| formula | space group | functional | result |
|---|---|---|---|
| Ba2MoO5 | Pna21 | r²SCAN | electric field gradient Vzz at Mo 17.8 ×10²¹ V/m²; ηQ(Mo) 0.04; Mo quadrupolar coupling constant CQ (absolute value) 9.46 MHz; highest pure quadrupole resonance frequency of molybdenum 2.84 MHz |
| In3Ni2Mg4 | C2/m | r²SCAN | electric field gradient Vzz at Ni 0.78 ×10²¹ V/m²; ηQ(Ni) 0.52; Ni quadrupolar coupling constant CQ (absolute value) 3.05 MHz; highest pure quadrupole resonance frequency of nickel 1.59 MHz |
| TiAl5 | Cmmm | r²SCAN | electric field gradient Vzz at Ti -1.31 ×10²¹ V/m²; ηQ(Ti) 0.08; Ti quadrupolar coupling constant CQ (absolute value) 7.81 MHz; highest pure quadrupole resonance frequency of titanium 1.67 MHz |
| Sc6SbAs3S2 | C2/m | r²SCAN | electric field gradient Vzz at Sb -1.44 ×10²¹ V/m²; ηQ(Sb) 0.12; Sb quadrupolar coupling constant CQ (absolute value) 18.9 MHz; highest pure quadrupole resonance frequency of antimony 5.65 MHz; electric field gradient Vzz at S 0.63 ×10²¹ V/m²; ηQ(S) 0.87 |